{"formula": "Pt12GaPbAl2", "sg": "I4/mmm, #139", "xc": "r²SCAN", "volume [Å³/atom]": 15.4}